Calculated properties

Crystal, Symmetry, System, Functional, Remark, Result
magnesium metagermanate ilmenite, -, "germanium-site arsenic, 1 in 8", HLE17, -, net spin moment of the cell 1.011 μB; largest spin moment on one atom 0.237 μB
GdCuO2, P63/mmc, "Eu substituting for Gd, 1 in 8", PBEsol, -, net spin moment of the cell 55 μB; largest spin moment on one atom 6.776 μB
CsScS₂, No. 166, "scandium-site titanium, 1 in 7", r2SCAN, -, net spin moment of the cell 1 μB; largest spin moment on one atom 0.841 μB
ordered Sn₀.₅Ge₀.₅, No. 187, "neutral tin vacancy (site 2 of 3), 36-atom cell", SOGGA, "doubtful: the moment doesn't fit the electron count, so bands are partly filled on this k-mesh", net spin moment of the cell 0.842 μB; largest spin moment on one atom 0.115 μB
Li₄CaSb₂, No. 166, "lithium-site manganese (11-fold site), 1 in 28", PBEsol, "doubtful: the moment doesn't fit the electron count, so bands are partly filled on this k-mesh", net spin moment of the cell 4.75 μB; largest spin moment on one atom 4.006 μB
mullite-type Bi₂Fe₄O₉, -, "bismuth-site magnesium, 1 in 4", r²SCAN+rVV10, not the ground state, net spin moment of the cell 39 μB; largest spin moment on one atom 4.033 μB
Ga₆SbAs₅, No. 157, "neutral arsenic vacancy (site 1 of 2), 36-atom cell", LDA, doubtful, net spin moment of the cell 0.000 μB; largest spin moment on one atom 0.000 μB
ilmenite-type zinc metatitanate, -, "titanium-site arsenic, 1 in 8", r²SCAN+D3(BJ)-ATM, -, net spin moment of the cell 1 μB; largest spin moment on one atom 0.175 μB
UV₂O₆, No. 162, "vanadium-site niobium, 16.7% Nb", PBEsol, -, net spin moment of the cell 12 μB; largest spin moment on one atom 1.160 μB
silicon carbide, No. 156, "carbon-site chlorine (site 2 of 5), 1 in 20", r2SCAN, doubtful, net spin moment of the cell 0.109 μB; largest spin moment on one atom 0.002 μB
In₄NP₃, No. 38, "neutral indium vacancy (next to 4 P), 32-atom cell", r2SCAN, "doubtful: the moment doesn't fit the electron count, so bands are partly filled on this k-mesh", net spin moment of the cell 0.778 μB; largest spin moment on one atom 0.096 μB
epsilon-indium monoselenide, -, "indium-site strontium (site 2 of 2), 1 in 16", rVV10, "doubtful: the moment doesn't fit the electron count, so bands are partly filled on this k-mesh", net spin moment of the cell 0.889 μB; largest spin moment on one atom 0.128 μB
CZTS, No. 31, "tin-site niobium, 1 in 4", GAM, -, net spin moment of the cell 1.003 μB; largest spin moment on one atom 0.774 μB
RbCrS₂O₈, No. 147, "oxygen-site nitrogen (4-fold site), 1 in 24", LDA, doubtful, net spin moment of the cell 8 μB; largest spin moment on one atom 2.865 μB
Fr₂ScTlBr₆, No. 225, "neutral scandium-on-bromine antisite, 30-atom cell", r2SCAN, -, net spin moment of the cell 4 μB; largest spin moment on one atom 1.090 μB
ordered Mg₀.₂₅Cd₀.₇₅Te, No. 215, "tellurium-site antimony, 1 in 16", r²SCAN+D3(BJ), doubtful, net spin moment of the cell 1 μB; largest spin moment on one atom 0.187 μB
tin disulfide, No. 166, "tin-site iridium (site 1 of 2), 1 in 12", rVV10, -, net spin moment of the cell 0.994 μB; largest spin moment on one atom 0.256 μB
chalcopyrite silver aluminum selenide, -, "silver-site chromium, 1 in 10", r2SCAN, -, net spin moment of the cell 5 μB; largest spin moment on one atom 4.153 μB
Cs₂AgCuO₄, No. 38, "neutral copper vacancy, 32-atom cell", r2SCAN, -, net spin moment of the cell 3 μB
K3Nb2BiO9, P-3m1, "neutral K vacancy (site 2 of 2), 30-atom cell", SCAN+rVV10, "doubtful: the moment doesn't fit the electron count, so bands are partly filled on this k-mesh", net spin moment of the cell 0.505 μB; largest spin moment on one atom 0.085 μB
rutile vanadium dioxide, -, "oxygen-site silicon, 1 in 16", HSE06, -, net spin moment of the cell 12 μB; largest spin moment on one atom 1.832 μB
Sr₂CaWN₄, No. 31, "tungsten-site niobium, 1 in 4", r2SCAN, -, net spin moment of the cell 1 μB; largest spin moment on one atom 0.347 μB
ScZnRhO₄, No. 74, "neutral zinc vacancy, 28-atom cell", LDA, "doubtful: the moment doesn't fit the electron count, so bands are partly filled on this k-mesh", net spin moment of the cell 0.904 μB; largest spin moment on one atom 0.198 μB
selenium dioxide, No. 26, "selenium-site aluminum (site 2 of 2), 1 in 8", rVV10, -, net spin moment of the cell 1 μB; largest spin moment on one atom 0.635 μB